DFT results

## AlAs
GW (G0W0 from PBE) results
computed smallest direct gap: 2.706 eV
experiment: smallest direct gap = 2.95 eV (zincblende, 300 K)

## Ti₅PbSi₂ [I4/mcm, no. 140]
SevenNet-0 (machine-learned potential) results
formation energy: -0.56 eV per atom

## RbGdTe₂ [R3̄m, no. 166]
PBEsol results
density: 5.640 g/cm³
mean distance to the nearest neighbour: 3.224 Å
lattice constant a: 4.489 Å
lattice constant c: 25.20 Å
mean distance from the Gd site to its 6 nearest neighbours: 3.098 Å

## PbBrCl [Cmmm, no. 65], lattice parameters set to CaBrCl values
r2SCAN results
lowest optical phonon at the zone centre (negative if imaginary): -62.89 cm⁻¹